First-principles data

Task: estimate the r²SCAN result for Ca3YPt4 (space group Pm).
Answer: average volume per atom 22.6 Å³ per atom

Task: estimate the r²SCAN result for tetragonal Hf3Te (space group #82).
Answer: total magnetic moment per atom 0.00 μB/atom

Q: What does r²SCAN give for tetragonal LiCa2FeN2 (space group #136)?
A: The shear modulus is 44 GPa and the E-modulus is 111 GPa.

Task: estimate the r²SCAN result for orthorhombic zinc silicon nitride.
Answer: shear modulus 127 GPa and E-modulus 318 GPa

Q: What does HSE give for SrZrGeO5 (space group C2/c)?
A: The calculated direct band gap is 5.46 eV and the calculated Eg (with SOC) is 5.45 eV.

Q: What does anisotropic Eliashberg theory in r2SCAN give for Co3Al3Si4 (space group Im-3m)?
A: The anisotropic Eliashberg Tc (r2SCAN, with any spin-orbit correction) is 0.0 K.

Q: What does phonons alone in PBEsol, at 300 K give for RhB (space group P63/mmc)?
A: The electron mean free path λ (300 K) is 25.3 nm.

Q: What does HSE give for tetragonal ZnBe3Te4 (space group #121)?
A: The calculated direct band gap is 2.75 eV.